V_O near the HfO2/GaAs(110) interface, a-HfO2, 4.2 Å from interface 1 = upper GaAs(110) surface in contact with HfO2, 4×Hf coordination by hybrid DFT (HSE06) (remark: one site in one model; one charge is only metastable; the glass itself may hold the carrier; includes a wider rearrangement of the stack; this method missed its lab check) -> Franck–Condon (vertical) charge transition level, -1 → 0, above the GaAs valence band edge 0.64 eV, Franck-Condon shift in the final state of the -1 → 0 charge transition 0.78 eV, total mass-weighted displacement, 0/-1 3.9 amu^½ Å